formula, space group, system, method, remark, result
W3 cluster on Cu(100), -, unreacted with the surface, RPBE, the same calculation in r2SCAN+rVV10 missed its lab check, energy of the heaped or upright form less the flat-lying form 1.23 eV
"B-doped wurtzite AlN with B on 25% of cation sites, filling adjacent (0001) planes one after another", -, "σ = 0, Al36B12N48 supercell", r2SCAN+rVV10, this method missed its lab check, "εxx^∞ (x ⊥ c) 4.26; ε∞,∥ 4.35"
amorphous In-Ga-Zn oxide (In:Ga:Zn = 2:1:3), -, "O atom (bonded to 2 In and 1 Zn; 3.55 Å from the defect) at an O vacancy holding two H (charge 0; as two H on metals; the missing O was bonded to 1 In, 1 Ga and 2 Zn; nearest metals Ga at 1.9 Å, Zn at 2.1 Å, Zn at 2.1 Å, In at 2.4 Å and Zn at 3.3 Å)", LAK on r2SCAN geometries, "such values missed their lab check; a learned potential made the glass; the sign means little, as η is near 1", ¹⁷O QCC (C_Q) 3.60 MHz
β-Ga2O3, -, "Ba atom occupying a Ga lattice site (Ba_Ga), 4i Wyckoff site, 4 O neighbours, mean distance 1.85 Å, chemical potentials set to the elemental phases", HSE06, not checked against measurements, E_form (EF at midgap) 3.38 eV; q minimizing the formation energy E_f(q) at EF = Eg/2 above the VBM -1 e; defect formation energy of the +2 charge state for EF at the valence band edge 0.53 eV; defect formation energy of the -1 charge state for EF at the valence band edge 5.49 eV
"HfCl4 adsorbed on bare tetragonal SrTiO3(001), SrO-ended", -, "coverage 0.83 per nm², intact", r2SCAN+rVV10, the real surface's reconstruction is left out; a bond of the surface opens, d_min(Cl_ads-Sr_surf) 2.98 angstrom; d_min(Hf_ads-O_surf) 1.85 angstrom; largest Δd(Hf-Cl) on adsorption 0.153 angstrom
"Ni(CH2CHCH2) adsorbed on the NiSi (010) facet terminated by nickel and silicon (b axis shortest, c axis longest)", -, -, optB88-vdW//rev-vdW-DF2, the same calculation in rev-vdW-DF2 missed its lab check, "ΔEf (vs. Ni(s), CH4(g), H2(g)) 1.24 eV"
bond-cleaving attack of F⁻ in water on the Zr–N bond of ZrF3-NHZr(OH)3 (a model cluster for an oxidized Zr nitride surface), -, "3 extra explicit H2O, [etchant] = 1 M, incoming ligand coordinates to the metal first", PBE0-D3(BJ)/SMD//B3LYP-D4, "this method missed its lab check; includes the metal's uptake of water; the metal may hold too few waters; forms with a further bridge, which can be much lower, were left out", "Gibbs free energy of the reactant complex relative to the separated reactants at 25 °C -122.6 kJ mol⁻¹; Gibbs free energy of the first transition state (Zr-F bond formation) relative to the separated reactants at 25 °C -102.8 kJ mol⁻¹; G(intermediate) − G(separated reactants) at 25 °C (bond intact, new non-aqua ligand on the metal) -174.1 kJ mol⁻¹; Gibbs energy at 25 °C of the second transition state, where the zirconium–nitrogen bond breaks, referenced to infinitely separated reactants -96.8 kJ mol⁻¹; Gibbs free energy of the product complex relative to the separated reactants at 25 °C -198.8 kJ mol⁻¹"
adsorbed cyclo[C(C(CH3)2)CH(O)CHC(CH2)CHCH] on the Ru(0001) surface, -, -, r2SCAN+rVV10//rev-vdW-DF2, the same calculation in rev-vdW-DF2 missed its lab check, "ΔE_form with CH4, H2O and H2 gases as the energy reference 8.12 eV"
F_i in a-InGaZnO4, -, "at a site where it rests at charge -1 as a fluoride ion, with F bonded to Zn at 1.98 Å, In at 2.23 Å, Zn at 2.36 Å, Zn at 2.39 Å, Fermi level at the conduction band minimum, against ½F2", HSE06 (relaxed in HSE06), a learned potential made the glass; not checked against measurements; one site in one model; includes a lasting rearrangement of the glass, E^f (q = -1) -3.39 eV
Mn in place of one Ir atom 0.7 Å below the stepped Ir(211) surface, -, -, rev-vdW-DF2, this method missed its lab check on pure metals, substitutional formation energy referenced to a free Mn atom and solid Ir -4.61 eV; energy of segregation from the corresponding site 4.6 Å deep to this site (negative if favorable) -0.16 eV
the reaction CH3NCH* → CH3N* + CH* on W(110), -, -, r2SCAN+rVV10//rev-vdW-DF2, not checked against measurements, reaction energy with each species adsorbed separately -1.36 eV
zinc blende AlN with Zn on 8.33% of the cation sites and Si on 8.33% of the cation sites, -, "stress-free, one quasi-random Al40Zn4Si4N48 cell", PBEsol, not checked against measurements, energy referenced to the wurtzite polymorph 8.3 meV per formula unit
4H-SiC, -, "Ga atom occupying a C lattice site (Ga_C), 4H, C(h) site, q = -1", r2SCAN + T-matrix, not checked against measurements; the defect's scattering is probably a little low; a weak resonance can come from the cell's size, frequency of resonant phonon scattering 5.1 THz
monoclinic ZrO2, P21/c, "Ga on Zr's site next to N on O's site, charge +2, at a 3-fold site of O, C1 symmetry, local vibrational mode: the only one", r²SCAN, -, kinetic energy distribution (KED) fraction for the N atom in the defect 0.55; normalized kinetic energy distribution (KED) weight in the mode for a neighboring O atom 1.41 Å away from the defect's N 0.31; normalized kinetic energy distribution (KED) weight in the mode for a neighboring O atom 1.45 Å away from the defect's N 0.13
dissociative electron attachment to gas-phase CFCl2Br yielding F⁻ and CCl2Br, -, -, r2SCAN-D4//ωB97X-D3(BJ), not checked against measurements, 0 K thermochemical threshold energy 1.05 eV
gas-phase reaction Pb(OMe)2 → PbH(OMe) + HCHO, -, -, PBE0-D3(BJ)//ωB97M-V, not checked against measurements; the saddle lies below the separated products, "HTS − H_reactants at 298 K, single step 121.9 kJ mol⁻¹"
lanthanum boride (LaB6), Pm-3m, cell and coordinates from the r²SCAN meta-GGA, r2SCAN + spin-orbit coupling + Boltzmann transport with a constant mean free path, the same calculation in r2SCAN missed its lab check, weak-field ordinary Hall coefficient at 295 K -1.48 ×10⁻¹⁰ m³/C
RuAl6 intermetallic, Cmcm, "r2SCAN-relaxed structure, b < a < c", r2SCAN + spin-orbit coupling, -, areal ballistic conductance for transport normal to the (111) plane 0.315 ×10¹⁵ S/m²
single Mn atom on suspended single-layer InSe with one V_Se in the top face, -, -, HSE06+rVV10 on r2SCAN+rVV10 geometries, "not checked against measurements; a trap on the path costs more to leave; from below, a trap on the path costs more to leave; leaving the opening costs more", "Ea for penetration of the sheet from above, from the landing site 1.05 eV; Eb(bottom→top) through the sheet, referenced to the landing site 0.69 eV"
a-Si3N4 with 4.3 NH2/nm² and 4.3 NH/nm², -, "reaction [C4H11N]* + HfCl4 → [C4H11N]·HfCl4* at a full inhibitor layer of butylamine (bound by BuNH2 → C4H11N*; 1.7 per nm²), 1.16 nm² of surface per supercell", rev-vdW-DF2//r2SCAN+rVV10, not checked against measurements; its edge-sharing tetrahedra may be unusually reactive; one patch of a glass that a learned potential made; the reference layer relaxed to a lower form; the slab has a lower form, "reaction energy to the adsorbed products, relative to the separated reactants -1.34 eV"
tetragonal perovskite TiBaO3, -, "K atom occupying a Ba lattice site (K_Ba), using elemental reference phases for the atomic chemical potentials", rev-vdW-DF2 with HSE06 band edges, the perfect host is probably unstable at 0 K; not checked against measurements, E_form (EF at midgap) 3.42 eV; q minimizing the formation energy E_f(q) at EF = Eg/2 above the VBM -1 e
CoAl intermetallic, Pm-3m, "unsupported (110) film with a thickness of 2.99 nm, made, decomposed using atomic-sphere projections, conduction along [001] at 300 K, film of 15 atomic planes", PBEsol, -, surface-state fraction GSS/G of the ballistic conductance (states over 75% localised within 5 Å of the surface) 24 %
the gas-phase dissociation Ni(C2H4)(CO)2⁺ → Ni(C2H4)(CO) + CO⁺, -, -, ωB97M-V//ωB97X-D3(BJ), not checked against measurements; the double hybrid and the other functionals disagree, dissociation energy at 0 K 8.34 eV
the gas-phase ligand exchange WF6 + Al(CH3)3 → W(CH3)F5 + Al(CH3)2F, -, -, r2SCAN-D4//ωB97X-D3(BJ), not checked against measurements, activation enthalpy at 298 K relative to the separated reactants on the singlet surface 7.3 kJ mol⁻¹